Computed values

- h-WO3 (P6/mmm): GGA-PBE arithmetic mean of the Voigt and Reuss shear moduli 112.5 GPa, E_Hill 278.5 GPa, E − E(Pm-3m) 2.24 meV per atom
- Al1 Ga1 N2 (P4/mmm), constrained to the ScGaN2 lattice: PET-OMat-S (machine-learned potential) arithmetic mean of the Voigt and Reuss shear moduli 73.10 GPa, E_Hill 174.3 GPa, single-crystal elastic constant C11 298.9 GPa, single-crystal elastic constant C12 -95.82 GPa, single-crystal elastic constant C13 86.08 GPa, single-crystal elastic constant C33 101.8 GPa
- Cd1 F1 P1 Pb1 (P4/nmm): rVV10 arithmetic mean of the Voigt and Reuss shear moduli 14.20 GPa, E_Hill 39.25 GPa, single-crystal elastic constant C11 105.6 GPa, single-crystal elastic constant C12 36.16 GPa, single-crystal elastic constant C13 39.84 GPa
- cubic PbTiO3 (Pm-3m), on the lattice of BaTiO3: PW91 arithmetic mean of the Voigt and Reuss shear moduli 79.38 GPa, E_Hill 201.1 GPa, single-crystal elastic constant C11 230.0 GPa, single-crystal elastic constant C12 100.4 GPa, single-crystal elastic constant C44 90.90 GPa; vs experiment: unstrained PbTiO3 (P4mm): Young's modulus = 81 GPa (298 K); unstrained PbTiO3 (cubic paraelectric, Pm-3m): C11 = 234 GPa (783 K), C44 = 62 GPa (783 K)